At the Tsu-Esaki tunnelling with the PBEsol/HSE06 barrier and PBEsol band mass level, TiC/HfO₂ (1.8 nm)/SiO₂ (0.7 nm) gate stack with 3 vacancies in the oxygen plane, 4 vacancies in the contact plane and 3 N plus 1 O in the second plane shows a log10(J_G) of -1.79 A/cm².